Calculated properties

Within DD-PBE0 on HSE06 geometries, a vacancy–nitrogen defect pair (V_{Y}–N_{O}) in cubic Y2O3 (charge -3, spin 1/2, on the Y site with 6 O at a mean 2.28 Å, about C1 symmetry, nucleus: Y with 1 N at 2.23 Å and 5 O at 2.23 to 2.43 Å, 2.23 Å from the atom with the most spin) (remark: the isotropic part lacks core polarization) is found to have an isotropic part of the ⁸⁹Y hyperfine tensor of 10.1 MHz and an anisotropic ⁸⁹Y hyperfine parameter b (A∥ = a + 2b) of -0.65 MHz.